compound & symmetry & theory & remark & net moment [μB/atom] \\
\hline
CuGeSbS4 & R3c, no. 161 & optB86b-vdW & - & 0.00 \\
Ge2MoS7 & C2, no. 5 & r2SCAN+rVV10 & - & 0.00 \\
YMoAlC & Pbcm & DFT-r2SCAN & - & 0.00 \\
Cu2VO3 & P-1, no. 2 & r2SCAN+U & the magnetic order is undecided & 0.17 \\